DFT results

formula  symmetry  case  method  result
ordered ZrW0.5Mo0.5  No. 99  -  r²SCAN-L  electronic DOS in a window of about ±0.2 eV centered on the Fermi energy 1.022 states/eV per atom
AlV3  No. 123  (100) biaxial strain, ε = -1.6%  r²SCAN-L  electronic DOS in a window of about ±0.2 eV centered on the Fermi energy 0.813 states/eV per atom; ⟨v_F⟩ 2.540 10⁵ m/s; E_strained − E_unstrained 6.077 meV atom⁻¹; direction-averaged in-plane stress σ_ip (positive for tension) -4.103 GPa
Al2AuNb  No. 123  (100) biaxial strain, ε = +1%  optB88-vdW  electronic DOS in a window of about ±0.2 eV centered on the Fermi energy 0.337 states/eV per atom; ⟨v_F⟩ 4.831 10⁵ m/s; E_strained − E_unstrained 1.986 meV atom⁻¹; direction-averaged in-plane stress σ_ip (positive for tension) 1.969 GPa
Al6ScY2  No. 191  -  GGA-PBEsol  electronic DOS in a window of about ±0.2 eV centered on the Fermi energy 0.363 states/eV per atom; Voigt–Reuss–Hill shear modulus 63.53 GPa; E_Hill 151.4 GPa; elastic constant C11 179.9 GPa; elastic constant C12 44.45 GPa; elastic constant C13 50.38 GPa
As2AuGe  No. 12  (010) biaxial strain, ε = +0.75%  LDA  electronic DOS in a window of about ±0.2 eV centered on the Fermi energy 0.347 states/eV per atom; ⟨v_F⟩ 8.913 10⁵ m/s
Co2VZn  No. 225  -  TM  electronic DOS in a window of about ±0.2 eV centered on the Fermi energy 0.611 states/eV per atom; ⟨v_F⟩ 1.961 10⁵ m/s; near-E_F spin polarization 88.67 %; maximum local spin moment 0.624 μ_B
Ir4N  No. 221  -  r²SCAN+SOC  electronic DOS in a window of about ±0.2 eV centered on the Fermi energy 1.248 states/eV per atom
Ag2Rh5  No. 139  +3% [001] uniaxial strain, lateral dimensions fixed  r²SCAN  electronic DOS in a window of about ±0.2 eV centered on the Fermi energy 1.144 states/eV per atom; E_strained − E_unstrained 9.988 meV atom⁻¹; σ_uniaxial (tensile > 0) 6.909 GPa